Calculated properties

Calculations on Si-site C near the boundary between SiO₂ and polar-face 4H-SiC (0.8 Å into the 4H-SiC from interface 1, the Si face, (0001), of 4H-SiC against SiO2) with r2SCAN (remark: one site in one model; one charge is only metastable; the same calculation in HSE06 missed its lab check) yield a transition level above valence band of 4H-SiC (-1/-2) of 2.61 eV.